With harmonic transition-state theory on RPBE//rev-vdW-DF2, we obtain for the reaction Ru(EtCp)2* + O* → Ru(EtCp)* + cyclo[C(CH2CH3)(O)CHCHCHCH]* on Ru(10-15) (remark: a much lower path may exist; only an estimate, as no saddle converged) a lg(kf/s⁻¹) at 200 °C, site-normalised, unit coverages of -2.3, a lg(kf/s⁻¹) at 300 °C, site-normalised, unit coverages of 0.2, a lg(kf/s⁻¹) at 400 °C, site-normalised, unit coverages of 2.0 and a log10 kb (s⁻¹ per site, unit coverages) at 300 °C of -6.5. Calculations on the elementary step SiH2N(CH3)2* + * → N(CH3)2* + SiH2* on Mo(321) with harmonic transition-state theory on RPBE//rev-vdW-DF2 yield a log10 k_fwd (s⁻¹) at 200 °C of 10.5, a log10 k_fwd (s⁻¹) at 300 °C of 11.1, a log10 k_fwd (s⁻¹) at 400 °C of 11.5 and a log10 kb (s⁻¹ per site, unit coverages) at 300 °C of 2.3.